Simulation summary

amorphous InGaZnO4, In atom (neighbours O at 2.03, 2.10, 2.13, 2.13 and 2.30 Å; nearest metal Ga at 2.89 Å; 2.46 Å from the defect) at interstitial H (charge +1; as a hydroxyl; nearest metals In at 2.5 Å, Ga at 2.5 Å, Zn at 2.5 Å, In at 2.5 Å and In at 3.0 Å) by LAK on r2SCAN geometries (remark: such values missed their lab check, which had only other elements; a learned potential made the glass) → ¹¹⁵In quadrupole coupling C_Q (eQV_zz/h) 218 MHz, electric field gradient asymmetry parameter 0.38